Calculated properties

Q: What does SevenNet-0 (machine-learned potential) give for barium cadmium sulfide (Ba2CdS3) (P-3m1, No. 164) (remark: without LO-TO splitting)?
A: The ω_max(Γ) is 239 1/cm.

Q: What does GGA-PBEsol give for molybdenum tin selenide (Mo15Sn2Se19) (R-3c, No. 167) ((0001) in-plane biaxial strain of -1%) (remark: without LO-TO splitting)?
A: The ω_max(Γ) is 316 1/cm.